First-principles data

Calculations on the 119Sn Mössbauer spectrum of CeRuSn (space group C2/m, #12) with r2SCAN yield a Sn Mössbauer isomer shift with respect to CaSnO3 or SnO2 of 1.80 mm/s, a QS(Sn) of 1.43 mm/s, a principal EFG component Vzz at the Sn site of -15.4 ×10²¹ V/m² and an EFG asymmetry parameter η at the Sn site of 0.87. Calculations on the 119Sn Mössbauer spectrum of Y3Al3Sn2 (space group Cmcm) with r2SCAN yield a Sn Mössbauer isomer shift with respect to CaSnO3 or SnO2 of 1.76 mm/s, a QS(Sn) of -0.66 mm/s, a principal EFG component Vzz at the Sn site of 7.83 ×10²¹ V/m² and an EFG asymmetry parameter η at the Sn site of 0.26. With r2SCAN, we obtain for the 119Sn Mössbauer spectrum of CuAgSn (space group F-43m, #216) a Sn Mössbauer isomer shift with respect to CaSnO3 or SnO2 of 2.05 mm/s and a QS(Sn) of 0.00 mm/s. With r2SCAN+rVV10, we obtain for the 119Sn Mössbauer spectrum of Tl2ZnSnS4 (space group I-42m, #121) a Sn Mössbauer isomer shift with respect to CaSnO3 or SnO2 of 1.37 mm/s, a QS(Sn) of 0.44 mm/s, a principal EFG component Vzz at the Sn site of -5.32 ×10²¹ V/m² and an EFG asymmetry parameter η at the Sn site of 0.00. With r2SCAN+rVV10, we obtain for the 119Sn Mössbauer spectrum of CaPb2SnBr8 (space group P2/m, #10) a Sn Mössbauer isomer shift with respect to CaSnO3 or SnO2 of 4.22 mm/s, a QS(Sn) of 0.18 mm/s, a principal EFG component Vzz at the Sn site of -1.87 ×10²¹ V/m² and an EFG asymmetry parameter η at the Sn site of 0.95. With r2SCAN, we obtain for the 119Sn Mössbauer spectrum of ordered SrPt3Sn0.5Si0.5 (space group C2/m, #12) a Sn Mössbauer isomer shift with respect to CaSnO3 or SnO2 of 1.50 mm/s, a QS(Sn) of 1.43 mm/s, a principal EFG component Vzz at the Sn site of -17.1 ×10²¹ V/m² and an EFG asymmetry parameter η at the Sn site of 0.14. Calculations on the 119Sn Mössbauer spectrum of Ba2Zn3Ga4Sn (space group P-4m2, #115) with r2SCAN yield a Sn Mössbauer isomer shift with respect to CaSnO3 or SnO2 of 2.05 mm/s, a QS(Sn) of 0.97 mm/s, a principal EFG component Vzz at the Sn site of -11.6 ×10²¹ V/m² and an EFG asymmetry parameter η at the Sn site of 0.00. Calculations on the 119Sn Mössbauer spectrum of RbSnGeTe3 (space group Cmcm, #63) with r2SCAN+rVV10 yield a Sn Mössbauer isomer shift with respect to CaSnO3 or SnO2 of 3.64 mm/s, a QS(Sn) of 0.39 mm/s, a principal EFG component Vzz at the Sn site of -4.70 ×10²¹ V/m² and an EFG asymmetry parameter η at the Sn site of 0.20. Calculations on the 119Sn Mössbauer spectrum of MnCoSn4 (space group I4/m, #87) with r2SCAN yield a Sn Mössbauer isomer shift with respect to CaSnO3 or SnO2 of 2.16 mm/s, a QS(Sn) of 0.77 mm/s, a principal EFG component Vzz at the Sn site of -9.26 ×10²¹ V/m² and an EFG asymmetry parameter η at the Sn site of 0.15. Calculations on the 119Sn Mössbauer spectrum of Na4SnO3 (space group Cc, #9) with r2SCAN yield a Sn Mössbauer isomer shift with respect to CaSnO3 or SnO2 of 1.59 mm/s, a QS(Sn) of 1.43 mm/s, a principal EFG component Vzz at the Sn site of -17.1 ×10²¹ V/m² and an EFG asymmetry parameter η at the Sn site of 0.18. With r2SCAN, we obtain for the 119Sn Mössbauer spectrum of MnRh4Sn2 (space group R-3m, #166) a Sn Mössbauer isomer shift with respect to CaSnO3 or SnO2 of 1.43 mm/s, a QS(Sn) of -0.08 mm/s, a principal EFG component Vzz at the Sn site of 1.01 ×10²¹ V/m² and an EFG asymmetry parameter η at the Sn site of 0.00. Calculations on the 119Sn Mössbauer spectrum of Sc4Sn3 (space group I-43d, #220) with r2SCAN yield a Sn Mössbauer isomer shift with respect to CaSnO3 or SnO2 of 1.84 mm/s, a QS(Sn) of -0.47 mm/s, a principal EFG component Vzz at the Sn site of 5.62 ×10²¹ V/m² and an EFG asymmetry parameter η at the Sn site of 0.00. With r2SCAN, we obtain for the 119Sn Mössbauer spectrum of YPtSn (space group Pnma, #62) a Sn Mössbauer isomer shift with respect to CaSnO3 or SnO2 of 1.59 mm/s, a QS(Sn) of -0.84 mm/s, a principal EFG component Vzz at the Sn site of 10.1 ×10²¹ V/m² and an EFG asymmetry parameter η at the Sn site of 0.01. With r2SCAN, we obtain for the 119Sn Mössbauer spectrum of Ba2AgAu6Sn (space group C2/m, #12) a Sn Mössbauer isomer shift with respect to CaSnO3 or SnO2 of 1.92 mm/s, a QS(Sn) of 0.77 mm/s, a principal EFG component Vzz at the Sn site of -9.16 ×10²¹ V/m² and an EFG asymmetry parameter η at the Sn site of 0.21. Calculations on the 119Sn Mössbauer spectrum of Y2Co2SnGeC (space group Cm, #8) with r2SCAN yield a Sn Mössbauer isomer shift with respect to CaSnO3 or SnO2 of 1.77 mm/s, a QS(Sn) of -1.06 mm/s, a principal EFG component Vzz at the Sn site of 12.8 ×10²¹ V/m² and an EFG asymmetry parameter η at the Sn site of 0.07. Calculations on the 119Sn Mössbauer spectrum of Zr6Sn2O (space group P4/mnc, #128) with r2SCAN yield a Sn Mössbauer isomer shift with respect to CaSnO3 or SnO2 of 1.53 mm/s, a QS(Sn) of 0.66 mm/s, a principal EFG component Vzz at the Sn site of -7.12 ×10²¹ V/m² and an EFG asymmetry parameter η at the Sn site of 0.88. Calculations on the 119Sn Mössbauer spectrum of C8H22I6N2Sn2 (space group C2/c, #15) with r2SCAN+rVV10 yield a Sn Mössbauer isomer shift with respect to CaSnO3 or SnO2 of 3.83 mm/s, a QS(Sn) of 0.64 mm/s, a principal EFG component Vzz at the Sn site of -7.64 ×10²¹ V/m² and an EFG asymmetry parameter η at the Sn site of 0.19. Calculations on the 119Sn Mössbauer spectrum of Pt3SnBi2 (space group Cmcm, #63) with r2SCAN yield a Sn Mössbauer isomer shift with respect to CaSnO3 or SnO2 of 1.83 mm/s, a QS(Sn) of -0.42 mm/s, a principal EFG component Vzz at the Sn site of 5.12 ×10²¹ V/m² and an EFG asymmetry parameter η at the Sn site of 0.04. With r2SCAN, we obtain for the 119Sn Mössbauer spectrum of YTiSn (space group P4/nmm) a Sn Mössbauer isomer shift with respect to CaSnO3 or SnO2 of 1.70 mm/s, a QS(Sn) of -0.14 mm/s, a principal EFG component Vzz at the Sn site of 1.65 ×10²¹ V/m² and an EFG asymmetry parameter η at the Sn site of 0.00. Calculations on the 119Sn Mössbauer spectrum of HfSnSe4 (space group C2/m, #12) with r2SCAN+rVV10 yield a Sn Mössbauer isomer shift with respect to CaSnO3 or SnO2 of 1.42 mm/s, a QS(Sn) of -0.50 mm/s, a principal EFG component Vzz at the Sn site of 6.03 ×10²¹ V/m² and an EFG asymmetry parameter η at the Sn site of 0.19. With r2SCAN, we obtain for the 119Sn Mössbauer spectrum of ordered La4Sn0.5Ge2.5 (space group I-4, #82) a Sn Mössbauer isomer shift with respect to CaSnO3 or SnO2 of 1.94 mm/s, a QS(Sn) of -0.42 mm/s, a principal EFG component Vzz at the Sn site of 5.05 ×10²¹ V/m² and an EFG asymmetry parameter η at the Sn site of 0.00. Calculations on the 119Sn Mössbauer spectrum of K2CdSn (space group Cmcm, #63) with r2SCAN yield a Sn Mössbauer isomer shift with respect to CaSnO3 or SnO2 of 2.07 mm/s, a QS(Sn) of 0.45 mm/s, a principal EFG component Vzz at the Sn site of -4.95 ×10²¹ V/m² and an EFG asymmetry parameter η at the Sn site of 0.77. Calculations on the 119Sn Mössbauer spectrum of Cu2HgSnSe3S (space group Cm) with r2SCAN yield a Sn Mössbauer isomer shift with respect to CaSnO3 or SnO2 of 1.87 mm/s, a QS(Sn) of 0.19 mm/s, a principal EFG component Vzz at the Sn site of -2.17 ×10²¹ V/m² and an EFG asymmetry parameter η at the Sn site of 0.47. Calculations on the 119Sn Mössbauer spectrum of Na3USn2Se6 (space group C2/m, #12) with r2SCAN+rVV10 yield a Sn Mössbauer isomer shift with respect to CaSnO3 or SnO2 of 3.81 mm/s, a QS(Sn) of 0.05 mm/s, a principal EFG component Vzz at the Sn site of -0.56 ×10²¹ V/m² and an EFG asymmetry parameter η at the Sn site of 0.52. Calculations on the 119Sn Mössbauer spectrum of ZnNiSnO(PO4)2 (space group Pnma, #62) with r2SCAN yield a Sn Mössbauer isomer shift with respect to CaSnO3 or SnO2 of -0.04 mm/s, a QS(Sn) of -0.95 mm/s, a principal EFG component Vzz at the Sn site of 11.3 ×10²¹ V/m² and an EFG asymmetry parameter η at the Sn site of 0.32. Calculations on the 119Sn Mössbauer spectrum of Au5GaSn (space group P4/mmm, #123) with r2SCAN yield a Sn Mössbauer isomer shift with respect to CaSnO3 or SnO2 of 2.44 mm/s, a QS(Sn) of -0.50 mm/s, a principal EFG component Vzz at the Sn site of 6.04 ×10²¹ V/m² and an EFG asymmetry parameter η at the Sn site of 0.00. Calculations on the 119Sn Mössbauer spectrum of Fe3Sn (space group Pmmn, #59) with r2SCAN yield a Sn Mössbauer isomer shift with respect to CaSnO3 or SnO2 of 1.48 mm/s, a QS(Sn) of -0.23 mm/s, a principal EFG component Vzz at the Sn site of 2.66 ×10²¹ V/m² and an EFG asymmetry parameter η at the Sn site of 0.40. Calculations on the 119Sn Mössbauer spectrum of AgInSn (space group Ima2, #46) with r2SCAN yield a Sn Mössbauer isomer shift with respect to CaSnO3 or SnO2 of 2.67 mm/s, a QS(Sn) of 0.36 mm/s, a principal EFG component Vzz at the Sn site of -3.88 ×10²¹ V/m² and an EFG asymmetry parameter η at the Sn site of 0.84. Calculations on the 119Sn Mössbauer spectrum of YRh5SnP2 (space group P4/mmm) with r2SCAN yield a Sn Mössbauer isomer shift with respect to CaSnO3 or SnO2 of 1.44 mm/s, a QS(Sn) of -0.04 mm/s, a principal EFG component Vzz at the Sn site of 0.52 ×10²¹ V/m² and an EFG asymmetry parameter η at the Sn site of 0.00. Calculations on the 119Sn Mössbauer spectrum of FeSn2(BO3)2 (space group C2/m) with r2SCAN+rVV10 yield a Sn Mössbauer isomer shift with respect to CaSnO3 or SnO2 of 3.14 mm/s, a QS(Sn) of 2.13 mm/s, a principal EFG component Vzz at the Sn site of -25.5 ×10²¹ V/m² and an EFG asymmetry parameter η at the Sn site of 0.19. Calculations on the 119Sn Mössbauer spectrum of AgSnTe2 (space group R-3m, #166) with r2SCAN+rVV10 yield a Sn Mössbauer isomer shift with respect to CaSnO3 or SnO2 of 2.77 mm/s, a QS(Sn) of -0.01 mm/s, a principal EFG component Vzz at the Sn site of 0.141 ×10²¹ V/m² and an EFG asymmetry parameter η at the Sn site of 0.00. With r2SCAN, we obtain for the 119Sn Mössbauer spectrum of Sr3Au3Sn (space group C2/m, #12) a Sn Mössbauer isomer shift with respect to CaSnO3 or SnO2 of 2.03 mm/s, a QS(Sn) of -0.99 mm/s, a principal EFG component Vzz at the Sn site of 11.7 ×10²¹ V/m² and an EFG asymmetry parameter η at the Sn site of 0.32.